Calculated properties

Formula, Symmetry, Theory, Calculated maximum bandgap in the neighbourhood of the Fermi energy [eV], Calculated E_LUMO − E_HOMO [eV]
BaHfNaNbO6, "F-43m, #216", hybrid DFT (HSE06), 3.830, 3.830
Al3As6BGa2, "Cm, #8", M06-HF, 5.732, 5.732